DFT results

With r2SCAN+rVV10, we obtain for a single Cu adatom on Ag-substituted W(110) (Ag in 1/4 of the top layer) (remark: the added element's arrangement is assumed) a nearest W neighbor distance in the transition-state geometry of the most favorable hop of 2.40 Å, a saddle-point height over the outermost atom of the clean surface, lowest-energy hopping path of 1.66 Å, a QTAIM (Bader) charge at the saddle point of the lowest-barrier hop of -0.06 e and an abs(m_s) of the adatom from Hirshfeld partitioning, saddle point of the lowest-barrier hop of 0.00 μB.